Calculated properties

r2SCAN+rVV10 gives the reaction Ti-O + NH3 → Ti-NH2 + H-O of one molecule with one Ti-O bond in TiO$_{2}$ (amorphous) (prior to adsorption, one representative bond of length 2.02 Å between the Ti to be attacked (bound to 6 O) and the leaving O (bound to 3 Ti, at 109° and 129° to the bond)) (remark: a learned potential made the glass) a Bader atomic charge Q of the attacked titanium centre of 2.34 e and a QTAIM charge of the leaving O atom of -1.22 e.